Calculated properties

Compound; Symmetry; Case; Method; Remark; Result
reactant complex of the gas-phase abstraction ScCp2Cl + SiCl3 → ScCp2 + SiCl4; -; multiplicity: doublet; PBE0-D3(BJ)//ωB97X-D3(BJ); not checked against measurements; enthalpy change from the free reactants at 298 K -59.6 kJ mol⁻¹
reaction Mo(CH2CHCH2)Cp(CO)2* → MoCp(CO)2* + CH2CHCH2* on Mo(321) precovered with 10.8 NH per nm²; -; A = 1.67 nm²; optB88-vdW//rev-vdW-DF2; "the same calculation in rev-vdW-DF2 missed its lab check on clean surfaces' barriers; an adsorbed state may be short-lived; it may split as it lands; only an estimate, as no saddle converged"; Ea from the adsorbed reactant 1.25 eV
a-In-Zn-O (cation ratio In:Zn = 1:1); -; "12 O atoms (those within 4 Å of the defect) at an O vacancy (charge +2; the missing O was bonded to 2 In and 2 Zn; nearest metals In at 2.1 Å, In at 2.2 Å, Zn at 2.4 Å, Zn at 2.7 Å and Zn at 3.3 Å)"; r2SCAN; "not checked against measurements; a learned potential made the glass; without the cell's charged background, about 0.2 eV higher per unit of positive charge"; mean initial-state chemical shift in O 1s binding energy with respect to the same sites in the defect-free host 0.20 eV
4H-silicon carbide; P6_3mc; carbon–sulfur complex (C_Si–S_C), 4H polytype, charge +1, spin 1/2, on the hexagonal site of C and the quasi-cubic site of Si, about Cs symmetry, nucleus: C with 4 Si at 1.88 to 1.90 Å, 4.38 Å from the atom with the most spin; r²SCAN on HSE06 geometries; -; net unpaired spin inside the atomic Voronoi polyhedron 0.015 electrons